baddeleyite-type HfO₂, strontium-copper pair (Sr_Hf–Cuᵢ), defect charge +2, electron spin 1/2, point symmetry ~C1 by HSE06 => net spin on all the Cu atoms 0.00 electrons, net spin on all the Hf atoms -0.03 electrons, net spin on all the O atoms 1.01 electrons, net spin on all the Sr atoms 0.02 electrons
α-cristobalite SiO₂(101) with a single-silanol density of 4.9 nm⁻², band of the rock of CH3 bonded to N (mixed with the antisymmetric deformation of CH3 bonded to N; Si-N stretch of N bonded to two C and Si; the highest in wavenumber of 4 such; one mode per cell) at the reacting site after the step O-SiMe3* + SiH(NMe2)3 → O-SiH(NMe2)2* + SiMe3(NMe2) (earlier: SiMe3(NMe2) binds at O-H and loses NMe2 as HNMe2), simulation cell of 1.6 nm² by PBEsol (remark: such values missed their lab check in r2SCAN+rVV10; the product may have lower forms) => harmonic wavenumber 1286 cm-1